Simulation summary

Within DFT (r2SCAN), wurtzite Al0.67Sc0.33N with Lu on 16.7% of the cation sites (stress-free, one quasi-random Al24Sc16Lu8N48 cell) (remark: not checked against measurements) is found to have a unit-cell parameter a of 3.389 Å and a unit-cell edge c of 4.995 Å.
Within r²SCAN+rVV10, rock salt Al0.83Sc0.17N with Lu on 12.5% of the cation sites (stress-free, one quasi-random Al34Sc8Lu6N48 cell) (remark: not checked against measurements) is found to have a unit-cell parameter a of 4.236 Å.
Within r²SCAN+rVV10, zinc blende AlN with Zn on 4.17% of the cation sites and Ta on 2.08% of the cation sites (stress-free, one quasi-random Al45Zn2TaN48 cell) (remark: not checked against measurements) is found to have a unit-cell parameter a of 4.385 Å.
Within DFT (PBEsol), rs-AlN doped with 2.08 cation% Be and 2.08 anion% O (stress-free, one quasi-random Al47BeN47O cell) (remark: not checked against measurements) is found to have a unit-cell parameter a of 4.041 Å.